OFR2 gives ZnAuLa₂Si₂ in P6̄m2 a density of states within about 0.2 eV of the Fermi level of 0.795 states/eV per atom.
DFT (PBEsol) gives Co₃Fe₅ (100) in I4/mmm (t_film = 9.9 Å) a work function of 5.0 eV.
rVV10 gives Np₂Se₅ (001) in P4₂/nmc (t_film = 10.3 Å) a computed band gap of 0.0 eV.
r2SCAN+rVV10 gives Co₂NbScSb₂ in Pmn2₁ (remark: doubtful) a hole mass (harmonic mean over directions) of 1.093 m_e.
PET-OMat-S (machine-learned potential) predicts that GaPd₂MgSr in I4̄m2 has a bulk modulus of 60 GPa.
HSE06 hybrid DFT predicts that tin at the indium position (SnIn) (site 1 of 7) in In₇N₂PAs₄ in Imm2 (Sn doping level: 7.14%) has a computed gap between filled and empty levels of 0.000 eV.
r2SCAN meta-GGA gives a neutral vacancy on the nitrogen sublattice (VN) (site 6 of 7) in InSc₅YN₇ in Cm (28-atom supercell, referenced to the pure elements) a formation energy of 2.6 eV.
rVV10 gives bismuth at the selenium position (BiSe) (site 2 of 3) in Pt₂HfS₃Se₃ in P3m1 (1/12 substitution) (remark: doubtful) a net spin moment of the cell of 0.411 μB and a largest spin moment on one atom of 0.105 μB.